Computed values

| Formula | Case | Functional | Remark | ZPE correction to E_a (adsorbed state → TS) [eV] | Zero-point correction to the barrier measured from the separated reactants [eV] |
|---|---|---|---|---|---|
| Ge(100)-(2×1), with one OH and one H on each dimer, and every OH on the same side of the row | etch step (*Ge)2(*GeH)Ge(OH) + HF(g) + HF(g) → (*Ge)(*GeH)GeF(OH) + *GeH + HF(g) (HF breaking the Ge-Ge back bond, with a second HF as the proton's relay), at the Ge that starts bonded to O at 1.80, Ge at 2.44, Ge at 2.45 and Ge at 2.52 Å, whose 2.44 Å bond breaks, 1.28 nm² cell | r2SCAN+rVV10 | the relay never takes the proton | -0.19 | -0.01 |